First-principles data

HSE06 run on 3R-MoS2 [R3m], Si_S, Wyckoff 3a site, 3-fold coordinated by Mo, mean neighbour distance 2.40 Å finished: closest silicon–molybdenum distance, charge state 0 = 2.40 angstrom, off-center displacement of Si (charge state 0) = 0.04 angstrom, closest silicon–molybdenum distance, charge state -1 = 2.47 angstrom, off-center displacement of Si (charge state -1) = 0.07 angstrom